intermediate in the aqueous cleavage of the Ge-Ge bond of Ge(GeH3)(OH)2-GeH3 (a cluster model of germanium) by NH3, 3 further explicit waters, etchant at 1 mol/L, direct path with no adduct; at this point: with the bond broken and a new group on the center | ωB97M-V/SMD//B3LYP-D4 | intrinsic atomic orbital charge on the central Ge: 1.30 e | intrinsic atomic orbital charge on the leaving Ge: -0.38 e | Ge-N Wiberg bond order (new bond): 0.60
second transition state in the aqueous cleavage of the Ge-Ge bond of GeH3-GeH3 (a cluster model of germanium) by water, 3 further explicit waters, in pure water, direct path with no adduct; at this point: H transfer | ωB97M-V/SMD//B3LYP-D4 | intrinsic atomic orbital charge on the central Ge: 0.82 e | intrinsic atomic orbital charge on the leaving Ge: -0.23 e